First-principles data

hybrid DFT (HSE06) run on tetragonal LaTaO4 in I41/amd finished: bulk elastic modulus = 118 GPa
EAM (force field) run on hexagonal close-packed Al finished: bulk elastic modulus = 81 GPa; vs experimental value: Al (Fm-3m): bulk modulus 72.2 GPa (isothermal)